First-principles data

Crystal  Space group  Method  Result
GaO6TeY  P-31c, No. 163  DFT-r2SCAN  theoretical band gap 4.17 eV
KMgBe3F9 (potassium magnesium beryllium fluoride)  P-6, No. 174  DFT-r2SCAN  cell volume per atom 12.9 Å³/atom
TaVO4 (tantalum vanadium oxide)  Pnc2, No. 30  r2SCAN+rVV10  energy separation between spin-up and spin-down conduction band minima 1.06 eV
Sr2Pb2CoO7 (strontium lead cobalt oxide)  P-42_1m, No. 113  DFT-r2SCAN  cell volume per atom 17.2 Å³/atom